{"formula": "amorphous GaF3", "case": "reaction Ga* + 3 F* + HCOOH(g) → Ga vacancy + GaF2(HCOO)(g) + HF(g) at a top Ga atom (originally bonded to 5 F), 1.39 nm² cell", "xc": "RPBE//r2SCAN+rVV10", "remark": "r2SCAN+rVV10 missed its lab check on which materials etch; one site of one small amorphous model", "ΔE_rxn per atom removed (overall reaction) [eV]": 1.43}
{"formula": "fluorine-terminated m-HfO2(-111) with a F surface density of 18.3 nm⁻²", "case": "reaction Hf* + 4 F* + H(Me2amd)(g) → Hf vacancy + HfF3(Me2amd)(g) + HF(g) (Me2amd = N,N'-dimethylacetamidinate) at a top Hf atom (originally bonded to 6 F; already out on the surface, 6.3 Å from its lattice site), in a rebuilt form of the surface, 1.31 nm² cell", "xc": "ωB97M-V//r2SCAN+rVV10", "remark": "r2SCAN+rVV10 missed its lab check on which materials etch; the surface has many rebuilt forms, and lower ones may exist; the surface is metastable, as it has a lower form", "ΔE_rxn per atom removed (overall reaction) [eV]": 2.74}
{"formula": "α-AlF3(01-12) at its fivefold site", "case": "reaction Al* + 3 F* + 2 iPrOH(g) → Al vacancy + AlF(OiPr)2(g) + 2 HF(g) at a top Al atom (originally bonded to 5 F), 1.92 nm² cell", "xc": "ωB97M-V//r2SCAN+rVV10", "remark": "r2SCAN+rVV10 missed its lab check on which materials etch", "ΔE_rxn per atom removed (overall reaction) [eV]": 6.37}